When ZrFe₄As₂ (#136) is calculated with PBE, the lattice parameter a is 7.026 Å and the c-axis length is 3.856 Å.